* elemental silicon-I, Ca_i center, charge +1, spin 1/2, about C3v symmetry, nucleus: Si with 4 Si at 2.34 to 2.49 Å and 1 Ca at 2.81 Å, 2.81 Å from the atom with the most spin, mean of 3 alike: HSE06 hybrid DFT (remark: probably depends on the cell's size; the isotropic part lacks core polarization) ²⁹Si isotropic hf coupling (A_xx + A_yy + A_zz)/3 3.13 MHz, b(²⁹Si) (A∥ = a + 2b) -1.10 MHz